formula, symmetry, system, theory, result
Ba5Bi4, Cmce, at 2 GPa, r2SCAN meta-GGA, volume 40.8 Å³ per atom
GePSe, C2/m, -, HSE06+D3(BJ), calculated band gap 1.24 eV
mercury indium sulfide, I-4, -, DFT (PBEsol), elastic constant C13 24.67 GPa; elastic constant C33 44.27 GPa; elastic constant C44 23.35 GPa; Poisson's ratio (Hill average) 0.277; longitudinal speed of sound in a polycrystal 3.120 km/s; transverse speed of sound in a polycrystal 1.734 km/s
BaNbSb2, R-3m, -, OFR2, density of states within about 0.2 eV of the Fermi level 0.796 states/eV per atom; mean Fermi velocity 2.705 10⁵ m/s
C4I2F6Te, C2/c, -, r²SCAN+D4, calculated smallest direct gap 2.475 eV
Y4STe5, C2/m, on the lattice of Sc4STe5, DFT (PBEsol), mean distance to the nearest neighbour 2.812 Å; mean distance from the Y site to its 6 nearest neighbours 2.872 Å
Sc2W2BC2, P1, -, DFT (PBEsol), volume 13.0 Å³ per atom
CuSbN2, I-42d, -, r2SCAN meta-GGA, density 6.642 g/cm³; mean distance to the nearest neighbour 2.043 Å; lattice constant a 4.749 Å; lattice constant c 9.458 Å; mean distance from the Sb site to its 4 nearest neighbours 2.033 Å
C6H6IAs, P2_1/m, -, rVV10, mean electron effective mass 1.19 electron masses
Ti4AuC2As, P-6m2, -, PET-OMat-S (machine-learned potential), volume 13.7 Å³ per atom
AgTaO3, Pm-3m, -, PET-OMat-S (machine-learned potential), bulk modulus 202 GPa
MgCd2Zn2O5, I-4m2, -, DFT-LDA, hole mass (harmonic mean over directions) 0.312 m_e